{"compound": "triclinic C16H4Cl4N4", "space_group": "P-1, #2", "system": "P = 1.5 GPa", "method": "HISS", "calculated direct band gap [eV]": 2.461}
{"compound": "CuInSi2O6", "space_group": "R3", "system": "+1% biaxial strain in the (0001) plane", "method": "GW (G₀W₀@r2SCAN)", "calculated direct band gap [eV]": 2.298}